DFT results

| crystal | system | theory | remark | C_Q (e²qQ/h) of ¹⁷O [MHz] |
|---|---|---|---|---|
| amorphous In₂O₃ | O atom (bonded to 4 In; 3.50 Å from the defect) (the higher in coupling of 2 such) at an O vacancy (charge +2; the missing O was bonded to 3 In; nearest metals In at 2.2 Å, In at 2.3 Å, In at 2.4 Å, In at 3.1 Å and In at 3.2 Å) | LAK on r2SCAN geometries | such values missed their lab check; a learned potential made the glass; the sign means little, as η is near 1 | -1.71 |
| a-GaZnO (Ga:Zn = 1:2) | O atom (bonded to 1 Ga and 3 Zn; 3.68 Å from the defect) at interstitial H (charge -1; as a hydroxyl; nearest metals Zn at 2.3 Å, Zn at 2.4 Å, Zn at 2.6 Å, Zn at 2.7 Å and Ga at 3.0 Å) | HSE06 on r2SCAN geometries | such values missed their lab check; a learned potential made the glass; metals trap two of the electrons, and in HSE06 such forms are almost never as stable as charge +1; includes a lasting rearrangement of the glass | -3.23 |
| a-InGaO (In:Ga = 1:1) | O atom (bonded to 3 Ga; 3.01 Å from the defect) at an O vacancy (charge 0; the missing O was bonded to 1 In and 2 Ga; nearest metals Ga at 1.5 Å, In at 1.6 Å, Ga at 2.6 Å, Ga at 3.3 Å and In at 3.4 Å) | LAK on r2SCAN geometries | such values missed their lab check; a learned potential made the glass | 5.90 |
| amorphous In-Ga-Zn oxide (In:Ga:Zn = 2:3:1) | O atom (bonded to 2 Ga and 1 Zn; to 2 Ga without the defect; 3.86 Å from the defect) at interstitial H (charge -1; as a hydroxyl; nearest metals Zn at 2.3 Å, Zn at 2.4 Å, Ga at 2.5 Å, Ga at 2.6 Å and Zn at 2.7 Å) | LAK on r2SCAN geometries | such values missed their lab check; a learned potential made the glass; metals trap two of the electrons, and in HSE06 such forms are almost never as stable as charge +1 | 4.68 |